According to binary-encounter-Bethe (BEB) theory on G0W0 levels//ωB97X-D3(BJ), gaseous SnMe3(tBu) (name: (tert-butyl)trimethyltin) (remark: not checked against measurements) has a ⟨σ_ion v⟩ for Maxwellian electrons at kT_e = 2 eV of 7.1e-16 m³/s, a ⟨σ_ion v⟩ for Maxwellian electrons at kT_e = 3 eV of 5.7e-15 m³/s, a ⟨σ_ion v⟩ for Maxwellian electrons at kT_e = 5 eV of 3.7e-14 m³/s and a ⟨σ_ion v⟩ for Maxwellian electrons at kT_e = 10 eV of 1.9e-13 m³/s.

According to binary-encounter-Bethe (BEB) theory on Hartree-Fock orbitals with an ωB97M-V threshold, gaseous ReO3 (name: rhenium trioxide) (remark: not checked against measurements; its ionization threshold is unsure) has a ⟨σ_ion v⟩ for Maxwellian electrons at kT_e = 2 eV of 5.8e-17 m³/s, a ⟨σ_ion v⟩ for Maxwellian electrons at kT_e = 3 eV of 6.5e-16 m³/s and a ⟨σ_ion v⟩ for Maxwellian electrons at kT_e = 5 eV of 5.7e-15 m³/s.